Simulation summary

At the DFT-r2SCAN level, a neutral N vacancy (site 4 of 4) in Ga5AlN6 [Pmm2] (48-atom cell) shows an average nearest-neighbor outward relaxation at the defect site of -0.063 angstrom and a largest displacement magnitude among host-lattice atoms of 0.082 angstrom.
At the DFT-HSE06 level, B2 RuTi shows a calculated Eg of 0.00 eV. As measured, it has a band gap of 0 eV (B2, a metal, no gap).
At the DFT-HSE06 level, a titanium-for-zirconium substitution in TaZrO₄ [P1̄, no. 2] (site fraction 1/6) shows a density of states N(E) averaged over approximately EF ± 0.4 eV of 0.211 states/eV per atom and a maximum spin magnetic moment on a single atom of 1.077 μ_B.
At the r2SCAN+rVV10 level, a sheet of Ti₂ZrTe₆ [P3̄1m, no. 162] (2-layer-thick film) shows a density of states N(E) averaged over approximately EF ± 0.2 eV of 0.375 states/eV per atom.
At the PET-OMat-S (machine-learned potential) level, a neutral Sc vacancy in CaScIn6 [P4/mmm] (32-atom cell, from the pure elements) shows a defect formation energy of 1.32 eV.
At the DFT-PBEsol level, Al₆Rh₅Ru [Immm, no. 71] shows a Debye temperature from elastic constants of 542.6 K.
At the HSEsol level, a La₄Ba(1 0 1) slab [I4/mmm, no. 139] (7.3 Å slab) shows a work function φ of 2.68 eV.
According to DFT-PBEsol, RhZrMg [P4/nmm, no. 129] (remark: without LO-TO splitting) has a highest Γ-point phonon frequency of 301 cm-1.
According to DFT-PBEsol, a gallium-for-iron substitution in FeLi₂Br₄ [Cmmm, no. 65] (site fraction 1/4) has a cell spin magnetic moment of 11 μ_B and a maximum spin magnetic moment on a single atom of 3.409 μ_B.
According to MACE-MPA-0 (machine-learned potential), Ga₂AuPt [P3̄m1, no. 164] has an elastic stiffness constant C44 of 33.56 GPa and a Poisson's ratio (Hill) of 0.398.
According to DFT (LDA), As substituting for Se in Mo3VS6Se2 [Imm2] (1 in 4) (remark: doubtful: it includes the strain energy of another functional's geometry) has a substitution energy of 1.48 eV.
According to TPSS, Ti₂NbZr₃Ge₄ [Amm2, no. 38] (remark: doubtful: it includes the strain energy of another functional's geometry) has a formation enthalpy of -0.79 eV per atom.